DFT results

| crystal | case | theory | remark | core-level Mo 3d5/2 binding-energy shift (relative to Mo bonded to 12 C in gaseous Mo(C6H6)2, after adding the adsorbate-free surface's work function) [eV] |
|---|---|---|---|---|
| Mo(110) with half a monolayer of O adsorbed at three-fold hollows in a (2×1) pattern | Mo atom (in C6H6Mo; bonded to 6 C, and to O and 3 Mo of the surface) of reacted Mo(C6H6)2 (split into C6H6Mo (on Mo and O) and C6H6 (with no bond to the surface)), coverage 0.89 per nm² | RPBE ΔSCF on r²SCAN+rVV10 geometries | not checked against measurements; other products may be lower; less sure for a transition metal in a compound | 0.02 |